r2SCAN predicts that Ga12Al6Sn in R-3m has a formation energy of 0.09 eV/atom.

r²SCAN+rVV10 gives barium tartrate in P212121, orthorhombic a formation energy of -1.27 eV/atom.